DFT results

Calculations on quartz (SiO₂) (space group P3₂21) (+0.5% axial strain in the [0001] direction) with non-SCC DFTB (tight binding) yield an energy difference ΔE with respect to the unstrained lattice of 0.066 meV atom⁻¹ and a tension-positive uniaxial stress of 0.340 GPa.